DFT results

| formula | theory | remark | acceptor level EA [eV] |
|---|---|---|---|
| GaN, doped with 10^15.5 cm⁻³ Mg, grown at 800 °C with anion share 1 and 10^0 bar of hydrogen, annealed at 800 °C | VASP (PBEsol with hybrid band edges) | hydrogen from H2 or its compound with the anion, whichever gives it the lower chemical potential | 0.529 |
| cubic BN doped with beryllium to a concentration of 10^19.78 cm⁻³ and annealed at 700 °C after growth at 1700 °C, anion share 1 and a hydrogen pressure of 10^−1 bar | VASP (PBEsol) | hydrogen from H2 or its compound with the anion, whichever gives it the lower chemical potential | 0.174 |
| GeO2 with 10^18 aluminum dopant atoms per cubic centimetre, synthesized at 1000 °C with the anion share set to 0.75 | VASP (PBEsol with hybrid band edges) | - | 0.313 |
| Cu2O with 10^18 sodium dopant atoms per cubic centimetre, synthesized at 1100 °C with the anion share set to 0.92 | HSE06 with PBEsol spin-orbit and vibrational shifts | - | 0.145 |
| zinc-doped GaSb with a dopant concentration of 10^20 cm⁻³, annealed at 400 °C after growth at 700 °C, an anion share of 0.75 and a hydrogen partial pressure of 10^−1 bar | HSE (33% exact exchange) with PBEsol spin-orbit shift | - | 0.0106 |